With hybrid DFT (HSE06), we obtain for interstitial platinum in α-Al2O3 (charge +1, spin 1/2, about C1 symmetry, nucleus: O with 4 Al at 1.86 to 1.99 Å, 2.48 Å from the atom with the most spin) a p-projected spin magnetization within the atom's PAW sphere of -0.007 electrons.